Computed values

r²SCAN+rVV10 gives orthorhombic PdS2 (Pbca) an elastic constant (C44) of 5.0 GPa, an elastic constant (C55) of 8.2 GPa and an elastic constant (C66) of 65.2 GPa.